When tetragonal Ti-Ni-Ga compound TiNi$_2$Ga$_5$ (I4/mmm) is calculated with DFT-r2SCAN, the enthalpy of formation is -0.39 eV atom⁻¹.